DFT results

Crystal  Symmetry  System  Theory  Remark  Result
Ir(111) with an adatom  -  reaction Ir(acac)3* → Ir(acac)3(g) at the added Ir atom (originally bonded to 3 Ir), 1.59 nm² cell  r2SCAN+rVV10  not checked against measurements; a state may be metastable  energy cost of releasing the etch product from the surface into the gas phase 3.91 eV
amorphous HfO2 with 6.7 F per nm²  -  C atom (bonded to 2 C and N) of intact adsorbed aniline, coverage 0.84 per nm²  r2SCAN+rVV10  one small patch, and a learned potential made the glass; the surface is metastable, as it has a lower form  shortest C-C bond distance 1.39 angstrom; C-C bond length (max) 1.40 angstrom; C–N bond length 1.44 angstrom; vertical distance above the highest heavy atom of the adsorbate-free surface -0.4 angstrom
elementary step BHF* + * → BF* + H* on Mo(111)  -  -  harmonic transition-state theory on r2SCAN+rVV10//rev-vdW-DF2  the same calculation in rev-vdW-DF2 missed its lab check on barriers  log10 of the forward rate constant in s⁻¹ at 200 °C 12.0; log10 of the forward rate constant in s⁻¹ at 300 °C 12.3; log10 of the forward rate constant in s⁻¹ at 400 °C 12.4; log10 of the backward rate constant in site⁻¹ s⁻¹ at 300 °C and unit coverages 9.0
Ta replacing Hf in the TaC(001)/m-HfO2(001)/TaC(001) MIM stack  -  3.3 Å from the electrode's outer plane at interface 1, in the monoclinic HfO2, at a site bonded to 1 C + 5 O, 7.5×10¹³ per cm²  r²SCAN  one site in one model; the defect moves or rebonds away from this site; includes another atom's leaving its site; includes a wider rearrangement of the stack; another form of the defect shifts it differently; only its sign was checked against measurements  change in electron barrier height, ΔΦB,n (positive = higher EWF) 0.67 eV
reaction Ta((CH3)3CN)(N(CH3)2)2(NH2)* → Ta((CH3)3CN)(N(CH3)2)2(NH)* + H* on N-terminated ε-TaN(10-11)  -  -  optB88-vdW//rev-vdW-DF2  the same calculation in rev-vdW-DF2 missed its lab check  ETS − EIS, with the adsorbed reactant as initial state 0.80 eV
Al(Me-amd)(C2H5)2 on the Al/Sc-terminated Al3Sc(111) surface  -  Me-amd: N,N'-dimethylacetamidinate  rev-vdW-DF2  -  d_min(Al_ads-Al_surf) 2.77 angstrom; shortest adsorbate-to-substrate Al–Sc bond distance 3.10 angstrom; shortest adsorbate-to-substrate N–Al bond distance 2.00 angstrom; shortest adsorbate-to-substrate N–Sc bond distance 2.40 angstrom; aluminum–carbon bond length in the adsorbate 2.02 angstrom; longest C-C bond length in the adsorbate 1.53 angstrom
β-Si3N4(0001) with 6.0 NH2 and 6.0 NH per nm²  -  surface N atom (bonded to 2 H and Si, and to Sn of the adsorbate; donating 2 H bonds to N; 0.1 Å below the adsorbate-free surface's top heavy atom) beside intact adsorbed SnCl4, coverage 0.67 per nm²  r2SCAN on r2SCAN+rVV10 geometries  -  Bader effective charge of nitrogen in the ground state -1.63 e; N Bader charge (core-hole state, incl. hole charge) -1.46 e
gas-phase dissociative ionization e⁻ + ZnMe(NEtMe) → Zn(NEtMe)⁺ + CH3 + 2 e⁻  -  -  ωB97M-V//ωB97X-D3(BJ)  not checked against measurements  reaction threshold energy from thermochemistry at 0 K 10.48 eV
clean Ru(0001)  -  reaction C6H6N* + NH3 → aniline + NH2* at a full inhibitor layer of aniline (bound by aniline → C6H6N* + ½ H2; 1.9 per nm²), surface cell area 1.57 nm²  RPBE//r2SCAN+rVV10  r2SCAN+rVV10 missed its lab check on layers' densities and losses  Ea from the adsorbed state 0.32 eV; TS energy relative to separated reactants 0.23 eV; reaction energy before product desorption, relative to the separated reactants 0.18 eV; reaction energy including product desorption, relative to the separated reactants 0.19 eV; E_des of the gaseous product 0.01 eV
c-boron nitride  -  C interstitial, q = +1, 1 unpaired spin, without phonon-carrier scattering  PBEsol (partly with r2SCAN force constants) + T-matrix and Boltzmann transport  the same calculation in r2SCAN missed its lab check on dopants that give free carriers; the defect's scattering is probably a little low; leaves out scattering by the defect's spin or reorientation; from a small supercell, whose images affect the defect strongly  defect concentration for a 10% reduction in lattice thermal conductivity at 300 K 4.2e+18 cm^-3; defect concentration for a 50% reduction in lattice thermal conductivity at 300 K 6.7e+19 cm^-3
the reaction 7/2 [Al(N(CH3)2)3]2(g) + 3 [CuCl]3(g) → Cu9Al4(s) + 3 AlCl3(g) + 21 CH3NCH2(g) + 21/2 H2(g)  -  -  rev-vdW-DF2  this method missed its lab check, putting depositions too far uphill  electronic energy of reaction 23.19 eV; Gibbs free energy of reaction at 200 °C and 1 bar partial pressure of each gas -1.40 eV; Gibbs free energy of reaction at 300 °C and 1 bar partial pressure of each gas -5.70 eV; Gibbs free energy of reaction at 400 °C and 1 bar partial pressure of each gas -10.02 eV
gas-phase ligand exchange Cu(acac)2 + AlH(CH3)2 → CuH(acac) + Al(acac)(CH3)2  -  acac: acetylacetonate  r2SCAN-D4//ωB97X-D3(BJ)  not checked against measurements  transition-state enthalpy at 298 K (relative to the separated reactants, doublet path, step 2 of 2) -118.8 kJ/mol
polar orthorhombic (Pca21) Hf0.25Zr0.75O2 with Gd on 12.5% of the cation sites and compensating vacancies on 3.12% of the O sites  -  stress-free, one quasi-random Zr21Hf7Gd4O62 cell  GGA-PBEsol  the polar phase is strongly distorted; a more distorted form of the stress-free polar phase is lower; linear only in small fields  one third of the trace of the static dielectric tensor at fixed strain 30.8; low-frequency dielectric constant along [100], the long axis, at constant strain 23.7; b-axis static k value at fixed strain 33.3; εcc(0) at fixed strain, c being the polar axis 35.4
two-layer ZrSe2 with antiparallel alignment and atomic planes ordered AbC AcB from bottom to top  -  anion sites in capitals, lowest plane first, at a biaxial strain of +4%  DFT-LDA  not checked against measurements  valence-band maximum (VBM) vs. vacuum above the slab -5.926 eV; conduction band edge with respect to the vacuum level above the slab -5.296 eV
dissociation of SnF2Cl2⁻ into SnFCl2 and F⁻ in the gas phase  -  -  ωB97M-V//ωB97X-D3(BJ)  not checked against measurements  E_diss at 0 K 3.80 eV
IGZO  R3m, No. 160  Al atom occupying a Zn lattice site  DD-RSH-CAM  -  closest aluminum–oxygen distance, charge state +1 1.80 angstrom; Al displacement from the ideal lattice site, charge state +1 0.04 angstrom
the gas-phase dissociative ionization e⁻ + CuCp(N2) → Cu(N2) + Cp⁺ + 2 e⁻  -  -  r2SCAN-D4//ωB97X-D3(BJ)  not checked against measurements; a ligand is only loosely held, with no true bond  reaction threshold energy from thermochemistry at 0 K 12.00 eV
gaseous IrHCl2  -  -  ωB97M-V//PBE0-D3(BJ)  -  spin-state splitting EBS-singlet − E_triplet 22.3 kJ/mol
CH3NCCH2(ads) → CH3N(ads) + CH2C(ads) on mixed-terminated (Al/Ni) NiAl(110)  -  -  optB88-vdW//rev-vdW-DF2  not checked against measurements  reaction energy relative to isolated adsorbed species, without coadsorbate interactions -0.04 eV
Ce:HfO2 in the non-polar Pbcn phase, 6.25% Ce on cation sites  -  coherent with the (111) plane of the polar phase at +2% biaxial strain, in its own most stable orientation, one SQS supercell (Hf30Ce2O64)  GGA-PBEsol  not checked against measurements  ΔE relative to the polar Pca2_1 film 46.4 meV per formula unit
clean Cu(111)  -  inhibitor layer of hexamethyldisilazane (bound by SiMe3(NHSiMe3) → Si2C6H18N* + ½ H2), 1.48 nm² supercell, coverage of 0.7 molecules/nm²  r2SCAN+rVV10  this layer may not form  mean surface-adsorbate C-Cu bond length 2.16 angstrom; mean Bader charge of the largest adsorbed fragment of a molecule -0.32 e; Δμ per cell vs. the uninhibited surface (positive for positive end outward) 0.77 e Å
the aqueous cleavage of the Si-Br bond of Si(SiH3)3-Br (a cluster model of silicon after a halogen's etch) by NH3  -  3 further explicit waters, etchant at 1 mol/L, associative path  PBE0-D3(BJ)/SMD//B3LYP-D4  this method missed its lab check  Gibbs free energy of the reactant complex relative to the separated reactants at 25 °C 28.1 kJ/mol; Gibbs energy of activation Δ‡G for TS1 measured from the isolated reactants (formation of the Si-N bond, 25 °C) 47.5 kJ/mol; ΔG(INT) vs. separated reactants (adduct, 25 °C) -0.8 kJ/mol; Gibbs free energy of the product complex relative to the separated reactants at 25 °C 3.2 kJ/mol
rutile TiO2 with 2 Al for Ti and 1 O vacancy in 16 formula units  -  lowest arrangement found, (110) film strained 50% of the way to the lattice of IrO2, space group Cm, the ideal rutile cell's axes a ≤ b  PBEsol on r2SCAN+rVV10 geometries  this method missed its lab check; the rutile cell can't hold a distortion that may lower it; for one orientation of the dopants  ε∞,aa 6.32; bb component of the electronic dielectric tensor 6.32; ε∞ (E ∥ c) 7.32
SiH3CH2CHCH2(ads) → SiH2CH2CHCH2(ads) + H(ads) on Ni-terminated δ-Ni2Si(100) (axes b < a < c)  -  -  RPBE//rev-vdW-DF2  not checked against measurements  reaction energy relative to isolated adsorbed species, without coadsorbate interactions -0.19 eV
non-polar orthorhombic (Pbcn) Hf0.5Zr0.5O2 with Sc on 6.25% of the cation sites, compensating vacancies on 1.56% of the O sites and uncompensated vacancies on 1.56% of the O sites  -  fully relaxed, single Hf15Zr15Sc2O62 SQS  r2SCAN+rVV10  an electronic state is unsure  mean Bader charge on Sc atoms 2.12 e; mean Bader charge on Hf atoms 2.65 e; mean Bader charge on Zr atoms 2.69 e; mean Bader charge on O atoms -1.36 e
Cl⁻ coordination to the [ZnCl(H2O)5]⁺ cation in water, giving neutral [ZnCl2(H2O)2] with loss of 3 H2O  -  -  PBE0-D3(BJ)/SMD//B3LYP-D4 with no outer waters  the same calculation in ωB97M-V/SMD missed its lab check; the method's mean absolute error on like measurements is 8.8 log units  common logarithm of the equilibrium binding constant at 25 °C 12.1
gas-phase activation of H2O by Ir(acac)(CO) to give the oxidative-addition product IrH(acac)(OH)(CO)  -  acac: acetylacetonate  PW6B95-D3(BJ)//ωB97X-D3(BJ)  the same calculation in ωB97M-V missed its lab check on activation energies  enthalpic barrier at 298 K from infinitely separated reactants along the singlet reaction path -44.3 kJ/mol
CdS  F-43m  extrinsic stacking fault on (111)  r²SCAN  -  normal displacement across the fault (positive for expansion) -0.009 angstrom; −eΔφ across the fault, going toward the cation face (φ = electrostatic potential) 0.075 eV
wurtzite aluminium nitride  P6_3mc, No. 186  N-site vacancy, charge 0, spin 1/2, about Cs symmetry, nucleus: N with 4 Al at 1.88 to 1.90 Å, 3.59 Å from the atom with the most spin, mean of 2 alike  HSE  -  ¹⁴N A-tensor eigenvalue of smallest magnitude 8.05 MHz; ¹⁴N principal hyperfine coupling constant (middle by magnitude) 8.07 MHz; principal ¹⁴N hyperfine coupling constant of largest magnitude 11.3 MHz; core spin-polarisation contribution to the ¹⁴N Fermi contact term -0.82 MHz
the aqueous cleavage of the Si-N bond of Si(NH2)3-NH2 (a cluster model of silicon nitride) by water (helped by H2SO4)  -  3 further explicit waters, etchant at 1 mol/L, its parts already together, associative path  ωB97M-V/SMD//B3LYP-D4  this method missed its lab check  electronic energy ΔE of the prereaction complex referenced to the free reactants -105.4 kJ/mol; electronic energy of transition state 1 (silicon–oxygen bond formation) referenced to the infinitely separated reactants -97.2 kJ/mol; electronic energy of adduct IM1 with respect to the separated reactants -149.6 kJ/mol; electronic energy of TS2 (H transfer) relative to the separated reactants -143.0 kJ/mol; relative electronic energy of the second intermediate (adduct, separated reactants set to zero) -175.7 kJ/mol; electronic energy of the third transition state (2 hydrogen transfers) with respect to the isolated reactants -159.9 kJ/mol
neutral H atom interacting with a neutral Cs atom in vacuum  -  lowest state found, E(AB) − E(A) − E(B)  scalar-relativistic r2SCAN  not checked against measurements  energy relative to the separated atoms at R = 2 Å -1.347 eV
4H-carborundum  -  pair made of a P atom occupying a Si lattice site and the F interstitial, lowest formation energy configuration for each q  HSE  not checked against measurements  relaxation volume in charge state 0 6.0 Å3; slope of the defect formation energy versus biaxial strain in the (001) plane (tensile positive) for charge state 0 -144 meV/%; strain sensitivity of the defect formation energy under [100] uniaxial tensile stress, signed minimum over orientations (q = 0) -62 meV/%; maximum ∂E_form/∂ε over orientations, uniaxial tension along [100] with lateral relaxation, charge state 0 -47 meV/%